Calculated properties

Compound; Symmetry; measured; Theory; Result
calcium tin hydride (Ca₅Sn₃H); I4/mcm; -; r2SCAN; "mass density 3.72 g/cc; signed distance to the hull of all other phases (positive above) -14 meV per atom; cohesion energy 3.27 eV atom⁻¹; DOS(E_F) 0.64 per eV per atom"
niobium telluride (Nb₃Te₄); P6₃/m; -; r2SCAN+rVV10; "mass density 7.20 g/cc; signed distance to the hull of all other phases (positive above) -33 meV per atom; cohesion energy 4.89 eV atom⁻¹; DOS(E_F) 0.48 per eV per atom"
calcium tin nitride (Ca₃Sn₂N₂); I4/mmm; -; HSE06; "mass density 4.57 g/cc; signed distance to the hull of all other phases (positive above) 14 meV per atom"
ZnCr2O4; Fd-3m; density = 5290 kg/m³; r2SCAN; "mass density 5.38 g/cc; signed distance to the hull of all other phases (positive above) -57 meV per atom; cohesion energy 5.09 eV atom⁻¹"
joséite-B (Bi₄Te₂S); -; density = 8.44 g/cm³ (joséite-B); r2SCAN+D4; "mass density 8.06 g/cc; signed distance to the hull of all other phases (positive above) 7 meV per atom; DOS(E_F) 0.02 per eV per atom"
Ca2Al3Ge; R-3m; -; r2SCAN+rVV10; "mass density 3.16 g/cc; signed distance to the hull of all other phases (positive above) 48 meV per atom; cohesion energy 3.71 eV atom⁻¹; DOS(E_F) 0.38 per eV per atom"
FeSn2; P6222; -; r2SCAN; "mass density 8.28 g/cc; signed distance to the hull of all other phases (positive above) 154 meV per atom; cohesion energy 3.57 eV atom⁻¹; DOS(E_F) 0.42 per eV per atom"
Ir3Si; I4/mcm; density = 18.511 g/cm³ (X-ray); PBEsol; "mass density 18.48 g/cc; signed distance to the hull of all other phases (positive above) -2 meV per atom; DOS(E_F) 0.58 per eV per atom"
Mg2Cd3Se5; I-4m2; -; r2SCAN; "mass density 4.67 g/cc; signed distance to the hull of all other phases (positive above) 4 meV per atom; cohesion energy 2.97 eV atom⁻¹"
copper manganese oxide (Cu₆Mn₉O₂₀); C2/m; -; r2SCAN+U; "mass density 5.45 g/cc; signed distance to the hull of all other phases (positive above) 22 meV per atom"
scandium carbide (Sc₄C₅); Pbam; -; r2SCAN; "mass density 3.45 g/cc; signed distance to the hull of all other phases (positive above) 19 meV per atom; cohesion energy 6.57 eV atom⁻¹; DOS(E_F) 0.31 per eV per atom"
ordered In₀.₈₇₅Al₀.₁₂₅P; F4̄3m; -; r2SCAN; "mass density 4.47 g/cc; signed distance to the hull of all other phases (positive above) 10 meV per atom; cohesion energy 3.38 eV atom⁻¹"
copper titanium oxide (CuTi₂O₅); C2/c; -; r2SCAN; "mass density 4.71 g/cc; signed distance to the hull of all other phases (positive above) 62 meV per atom; cohesion energy 6.06 eV atom⁻¹"
rubidium aluminum antimonide (Rb₆AlSb₃); P2₁/m; -; r2SCAN+rVV10; "mass density 3.79 g/cc; signed distance to the hull of all other phases (positive above) -37 meV per atom; cohesion energy 2.28 eV atom⁻¹"
Ca2ZnGe3; P6/mmm; -; r2SCAN; "mass density 4.55 g/cc; signed distance to the hull of all other phases (positive above) 73 meV per atom; cohesion energy 3.40 eV atom⁻¹; DOS(E_F) 0.34 per eV per atom"
barium thorium titanium oxide (Ba₂ThTiO₆); P4/mmm; -; r2SCAN; "mass density 6.86 g/cc; signed distance to the hull of all other phases (positive above) 150 meV per atom; cohesion energy 6.58 eV atom⁻¹"
MgNi12Al3; P4/mmm; -; r2SCAN; "mass density 7.54 g/cc; signed distance to the hull of all other phases (positive above) 24 meV per atom; cohesion energy 4.60 eV atom⁻¹; DOS(E_F) 0.50 per eV per atom"
HfS₂I₂; C2/m; -; r2SCAN+D4; "mass density 5.19 g/cc; signed distance to the hull of all other phases (positive above) 35 meV per atom"
Hf₃CS₃; P2₁/m; -; r2SCAN; "mass density 8.66 g/cc; signed distance to the hull of all other phases (positive above) 11 meV per atom; cohesion energy 6.73 eV atom⁻¹; DOS(E_F) 0.19 per eV per atom"
monoclinic Lu2O3; C2/m; Lu2O3 (cubic, Ia-3): density = 9.41 g/cm³ (298 K); r2SCAN; "mass density 10.28 g/cc; signed distance to the hull of all other phases (positive above) 43 meV per atom; cohesion energy 7.25 eV atom⁻¹"
CaBeSn2As4; I-4; -; r2SCAN+rVV10; "mass density 4.59 g/cc; signed distance to the hull of all other phases (positive above) 177 meV per atom; cohesion energy 3.48 eV atom⁻¹"
Fe₇Ge₅O₁₈; P1; -; r2SCAN+U+rVV10; "mass density 5.72 g/cc; signed distance to the hull of all other phases (positive above) 30 meV per atom"
Y6Ag2In; Immm; -; r2SCAN; "mass density 5.62 g/cc; signed distance to the hull of all other phases (positive above) 37 meV per atom; cohesion energy 3.93 eV atom⁻¹; DOS(E_F) 0.91 per eV per atom"
LiAlS2; I-42d; -; r2SCAN; "mass density 2.06 g/cc; signed distance to the hull of all other phases (positive above) -87 meV per atom; cohesion energy 4.24 eV atom⁻¹"